Simulation summary

* PtGe2O6 (P42/mnm): r2SCAN energy of formation -1.4 eV per atom
* NaSbP2Se6 (P21): r2SCAN+rVV10 net moment 0.0 μB per atom
* Al2BaSi2O8 (R-3), temperature: 300: Boltzmann equation in r2SCAN mean lattice thermal conductivity at 300 K by the Boltzmann equation in r2SCAN 6.26 W/(m K), lattice thermal conductivity in r2SCAN at 300 K in the worst direction 2.78 W/(m K), ratio of the lattice thermal conductivity in r2SCAN at 300 K in the best direction to that in the worst 2.9, mean width of the phonons, as a share of their frequency, in r2SCAN at 300 K 1.4 %, share of the lattice thermal conductivity that is tunnelling between modes at 300 K by the Boltzmann equation in r2SCAN 6 % [measured: Al2BaSi2O8 (celsian, C2/c): thermal conductivity 1.42 W/(m K) (bulk average, natural mineral, from water-saturated powder, needle probe)]
* GeICl (P3m1): r2SCAN+rVV10 calculated least direct gap 2.68 eV
* Cu2Sr2KBr2 (P-6m2): r2SCAN volume 29 Å³ per atom
* LaAcPt2Si2 (P-6m2): PBEsol logarithmic mean energy of the phonons that couple 10.6 meV, London penetration depth without defects 68 nm, coherence length without defects 39 nm, spread of the superconducting gap over the Fermi surface 44 %, product of λ and the phonons' mean square energy 223 meV²
* orthorhombic perovskite TaNaO3 (Pnma): r2SCAN (remark: without LO-TO splitting) top optical phonon 949 cm⁻¹
* AlBeRe3Si4 (Cm): r2SCAN volume 13 Å³ per atom